| Formula | Symmetry | System | Method | Remark | Result |
|---|---|---|---|---|---|
| Cl1 Ge1 H3 | Cmc2₁ | +2% (001) biaxial strain, out-of-plane dimension fixed | r2SCAN+D3(BJ) | - | E(ε) − E(0) 0.616 meV atom⁻¹; average in-plane normal stress (+ tensile, − compressive) 0.293 GPa |
| TiNi5Cu2 | I4/mmm | -0.8% biaxial strain in the (001) plane | EAM (force field) | - | E(ε) − E(0) 0.817 meV atom⁻¹; average in-plane normal stress (+ tensile, − compressive) -1.454 GPa |
| VTi2Si3C6 | P3m1 | +2% uniaxial strain along [11-20], other dimensions held | MACE-MPA-0 (machine-learned potential) | - | E(ε) − E(0) 4.193 meV atom⁻¹; axial stress under uniaxial loading (tensile positive) 5.683 GPa |
| Te5 Zr1 | Cmcm | [001], [010] shear strain component = +0.75% | r2SCAN+D3(BJ) | - | E(ε) − E(0) 0.011 meV atom⁻¹; shear stress component 0.018 GPa |
| WCo5 | Cmmm | +2.4% biaxial strain in the (001) plane | GGA-PBEsol | doubtful | E(ε) − E(0) 10.89 meV atom⁻¹ |
| As2 Bi1 La4 Sb1 | P2/m | -2.4% [100] uniaxial strain | PET-OMAD-S (machine-learned potential) | - | E(ε) − E(0) 1.287 meV atom⁻¹; axial stress under uniaxial loading (tensile positive) -0.507 GPa |
| Cu5Al4 | I4/mmm | -2% uniaxial strain along [100] | MACE-MPA-0 (machine-learned potential) | - | E(ε) − E(0) 2.101 meV atom⁻¹; axial stress under uniaxial loading (tensile positive) -2.650 GPa |
| ScAg5 | C2/m | -1% biaxial strain in the (010) plane | PET-MAD-S 1.6 (machine-learned potential) | - | E(ε) − E(0) 0.737 meV atom⁻¹; average in-plane normal stress (+ tensile, − compressive) -0.728 GPa |
| Ag1 Al2 Cu3 Ga2 Te8 | C2 | (001) plane strained biaxially by -0.8% | SevenNet-l3i5 (machine-learned potential) | - | E(ε) − E(0) 0.953 meV atom⁻¹; average in-plane normal stress (+ tensile, − compressive) -0.666 GPa |
| Ni2CuIn2 | P-3m1 | +1.5% biaxial strain in the (0001) plane | MACE-MPA-0 (machine-learned potential) | - | E(ε) − E(0) 3.694 meV atom⁻¹; average in-plane normal stress (+ tensile, − compressive) 2.383 GPa |
| HfZr3Mo2Si4 | Amm2 | -2% biaxial strain in the (001) plane | HSE12 | - | E(ε) − E(0) 16.08 meV atom⁻¹; average in-plane normal stress (+ tensile, − compressive) -7.881 GPa |
| hexagonal SrNiO₃ | P6₃/mmc | +3% [11̄00] uniaxial strain | r2SCAN+rVV10 | - | E(ε) − E(0) 5.471 meV atom⁻¹; axial stress under uniaxial loading (tensile positive) 4.881 GPa |